Computed values

PET-MAD-S 1.6 (machine-learned potential) predicts that Sc3YIn2Ga3N9 (space group P31m) (-2% axial strain in the [1-100] direction) has a strain energy of 3.190 meV atom⁻¹ and a uniaxial normal stress (compression negative) of -4.490 GPa.
PBEsol predicts that InGa4As2Sb3 (space group I-4m2) (+0.8% (001) biaxial strain) has a strain energy of 0.821 meV atom⁻¹ and a mean in-plane stress σ∥ (positive = tensile) of 0.652 GPa.
PBE predicts that WMoSi4 (space group P2) (+3% (001) biaxial strain, out-of-plane dimension fixed) (remark: doubtful: it includes the strain energy of another functional's geometry) has a strain energy of 9.436 meV atom⁻¹.
PET-OMat-S (machine-learned potential) gives BiVTe4 (space group P2/m) (-2.4% (001) biaxial strain) (remark: doubtful: it relaxed to a cell whose proportions differ from the given one's by over 8%) a strain energy of 4.844 meV atom⁻¹ and a mean in-plane stress σ∥ (positive = tensile) of -1.083 GPa.
PET-OMat-S (machine-learned potential) gives wurtzite GaSb (space group P63mc) (+2% biaxial strain in the (10-10) plane) a strain energy of 6.589 meV atom⁻¹ and a mean in-plane stress σ∥ (positive = tensile) of 1.717 GPa.
MEAM (force field) gives titanium (Ti) (space group P6/mmm) (+3% (10-10) biaxial strain, out-of-plane dimension fixed) a strain energy of 21.20 meV atom⁻¹ and a mean in-plane stress σ∥ (positive = tensile) of 6.331 GPa.
PET-OMat-S+D3(BJ) (machine-learned potential) predicts that Sc2In2GaN5 (space group R3m) (-0.75% (0001) biaxial strain) has a strain energy of 1.724 meV atom⁻¹ and a mean in-plane stress σ∥ (positive = tensile) of -3.263 GPa.
PBE predicts that Mg3ZnO4 (space group R-3m) (uniaxial ε_[11-20] = +1%, ε⊥ = 0) has a strain energy of 0.902 meV atom⁻¹ and a uniaxial normal stress (compression negative) of 2.917 GPa.
BLYP+D3 predicts that zinc telluride (ZnTe) (-1.2% (001) biaxial strain) has a strain energy of 1.338 meV atom⁻¹ and a mean in-plane stress σ∥ (positive = tensile) of -0.671 GPa.
MACE-MPA-0 (machine-learned potential) predicts that kappa-phase Hf9W4S (-1% (0001) biaxial strain) has a strain energy of 2.215 meV atom⁻¹ and a mean in-plane stress σ∥ (positive = tensile) of -1.756 GPa.
PBE gives scandium tantalate (ScTaO4) (space group P2_1/c) (-2.4% (001) biaxial strain) a strain energy of 13.24 meV atom⁻¹ and a mean in-plane stress σ∥ (positive = tensile) of -7.038 GPa.
PBE gives cubic barium tin oxide (space group Pm-3m) (uniaxial ε_[001] = -1.5%, ε⊥ = 0) a strain energy of 2.863 meV atom⁻¹ and a uniaxial normal stress (compression negative) of -4.067 GPa.
PBE+D3(BJ) predicts that molybdenum sulfide selenide (MoSeS) (space group P-3m1) (+2.4% (0001) biaxial strain) has a strain energy of 15.30 meV atom⁻¹ and a mean in-plane stress σ∥ (positive = tensile) of 5.491 GPa.
PET-MAD-S 1.6+D3(BJ) (machine-learned potential) predicts that Tl2Ga2Se3Te (space group P3m1) (-2.4% axial strain in the [11-20] direction) has a strain energy of 2.889 meV atom⁻¹ and a uniaxial normal stress (compression negative) of -1.354 GPa.
CHGNet 0.3.0+D3(BJ) (machine-learned potential) gives wurtzite aluminum antimonide (+2.25% (0001) biaxial strain) a strain energy of 5.019 meV atom⁻¹ and a mean in-plane stress σ∥ (positive = tensile) of 1.187 GPa.
PET-MAD-S 1.6 (machine-learned potential) gives ZrTiSi4 (space group F222) (+3% axial strain in the [001] direction) a strain energy of 10.31 meV atom⁻¹ and a uniaxial normal stress (compression negative) of 6.940 GPa.